Formula  System  Functional  Remark  Result
diffusion of the interstitial N along the coincidence interface of Al3Sc(111) with N-terminated TiN(111)  matched at 1:4 surface cells, rotated by 0°, TiN strained by -3.4% and -3.4%  GGA-PBEsol  the same calculation in r2SCAN missed its lab check; an idealized interface  segregation energy relative to the same defect in bulk Al₃Sc (negative = favourable) 0.03 eV
reaction Al(C2H5)3* → Al(C2H5)2* + C2H5* on Al/Sc-terminated Al3Sc(111) precovered with 2.5 Me-amd per nm²  2.03 nm² cell, Me-amd: N,N'-dimethylacetamidinate  optB88-vdW//rev-vdW-DF2  the same calculation in rev-vdW-DF2 missed its lab check on clean surfaces' barriers; the layer rearranges into a higher form than its reference, and a lower one may exist; the clean surface's cell may differ in width  ΔETS relative to the clean surface (gas-phase reference for both) 1.09 eV